Calculated properties

| Formula | System | Method | Remark | Result |
|---|---|---|---|---|
| a 4-atom Sn cluster on α-cristobalite SiO2(101) with 2.4 OSiMe3 and 2.4 OH per nm² | lowest form found, unreacted with the surface | r2SCAN+rVV10 | this method missed its lab check; may include a change of the surface itself | binding energy per atom against free atoms (positive if bound) 2.41 eV; energy to split into adsorbed clusters of 2 and 2 atoms 3.36 eV |
| Ni_6 on ML 1T-PtSe2 | lowest-energy structure found, unreacted with the surface | rev-vdW-DF2 | the same calculation in r2SCAN+rVV10 missed its lab check; a larger cell may hold a lower, longer shape; rests on an intact structure that is metastable against reacting with the surface; the program warned about an electronic state | binding energy per atom against free atoms (positive if bound) 3.36 eV |